Calculations on a nanosheet of WS<sub>2</sub> (tungsten disulfide) (two layers, turned 180°, S over S) with LDA yield a bilayer binding energy of 0.083 J m⁻².
Calculations on AlScN<sub>2</sub> in I4<sub>1</sub>/amd with PBEsol yield a formation energy from the elements of -1.62 eV/atom.
With PBEsol, we obtain for PtAs<sub>2</sub> (platinum diarsenide) in C2/c a density of 9.749 g/cm³, a mean NN distance of 2.420 Å, a cell length a of 7.193 Å, a lattice constant b of 6.175 Å, a c-axis length of 6.164 Å and a lattice angle β of the conventional cell of 120.9 degrees. When PtAs2 (sperrylite, Pa-3) is measured, the density is 10.58 g/cm³ (natural crystal).
Calculations on Rh<sub>2</sub>Pt<sub>3</sub>CoFe<sub>2</sub> in Pmm2 with PBE yield a formation energy from the elements of -0.14 eV/atom.
Calculations on Ba2AsPBr2 in Pc (2 + 2 superlattice) with PBEsol yield a density of 4.628 g/cm³, a mean NN distance of 2.783 Å, a cell length a of 9.557 Å, a lattice constant b of 4.863 Å, a c-axis length of 9.390 Å and a lattice angle β of the conventional cell of 117.3 degrees.
With r²SCAN, we obtain for a sheet of Sb2Te3 (two layers, parallel, Te over Te) an ionization energy of 4.81 eV.
With SCC-DFTB+LJ (tight binding), we obtain for a nanosheet of C (carbon) a computed E<sub>gap</sub> of 0.00 eV.
Calculations on AlScLa<sub>2</sub>O<sub>6</sub> in P4/mmm (2 + 2 superlattice) with PBE yield a formation energy from the elements of -3.30 eV/atom.
With LDA, we obtain for a nanosheet of BiSbSe<sub>2</sub>Te (two layers, parallel, Se over Te) an electron affinity χ of 5.09 eV.
Calculations on a sheet of GeC (two layers, parallel, C over C) with HSE06 yield an electron affinity χ of 2.99 eV.
With AM05, we obtain for FeScBi<sub>2</sub>O<sub>6</sub> in R3 (1 + 1 superlattice) a max. atomic spin moment m<sub>s</sub> of 3.931 μB.
Calculations on Ni<sub>3</sub>Co<sub>3</sub>Fe<sub>2</sub> in P-4m2 with PBE yield a net magnetization of 1.49 μ_B/atom.
Calculations on CoNiCu in P3m1 with r²SCAN+rVV10 yield a D(E) averaged from about 0.4 eV below to about 0.4 eV above E<sub>F</sub> of 0.888 states/eV per atom, a spin polarization near E<sub>F</sub> of -67.68 % and a max. atomic spin moment m<sub>s</sub> of 1.888 μB.
With PET-MAD-S 1.6 (machine-learned potential), we obtain for MoZrN<sub>2</sub> in P-6m2 a second-order elastic constant C<sub>44</sub> of 142.3 GPa and a highest Γ-point phonon frequency of the simulation cell of 630.0 cm⁻¹.
Calculations on RuCoO<sub>3</sub> in R3c with WC (remark: not the ground state) yield a net magnetization of 0.00 μ_B/atom.
With LDA, we obtain for NbWS3Te in P3m1 (1 + 1 superlattice) a computed E<sub>gap</sub> of 0.00 eV.